Formula	Case	Theory	Remark	Vertical ionization energy [eV]	Adiabatic ionization energy [eV]	Adiabatic electron affinity [eV]	Anion vertical detachment energy [eV]
gaseous SnH(OH)3	name: hydridotrihydroxotin	r²SCAN-D4//ωB97X-D3(BJ)	not checked against measurements	10.44	9.97	0.77	2.09